First-principles data

Calculations on the Al-Ta compound Al3Ta (I4/mmm) (stoichiometric, D0_22 structure) with r²SCAN + transition-state theory with r²SCAN vibrations (remark: this method missed its lab check on diffusion in compounds; a lower path may exist) yield an Ea(Al, ∥ c, 300 °C) for net transport, non-tracer of 3.05 eV, a log10 of the mass-transport (non-tracer) diffusion coefficient of Al along the c axis in cm²/s at 100 °C of -42.4, a log10 of the mass-transport (non-tracer) diffusion coefficient of Al along the c axis in cm²/s at 300 °C of -28.0, a log10 of the mass-transport (non-tracer) diffusion coefficient of Al along the c axis in cm²/s at 400 °C of -24.0, a D0 of Al for net transport (not tracer), ∥ c of 0.08 cm²/s and an activation volume for net-transport (non-tracer) diffusion of Al along the c axis of 1.10 atomic volumes.